First-principles data

crystal  theory  shortest Al-Ni distance (adsorbate Al, surface Ni) [Å]  minimum Al(ads)-Al(surf) bond distance [Å]  shortest C-Al distance (adsorbate C, surface Al) [Å]  largest Al-C bond length inside the adsorbate [Å]  largest C-C bond length inside the adsorbate [Å]
Al(CH3CH(CH2)CH3)(EtCp) adsorbed on Al/Ni-terminated NiAl(110)  rev-vdW-DF2  2.41  2.92  2.53  2.31  1.54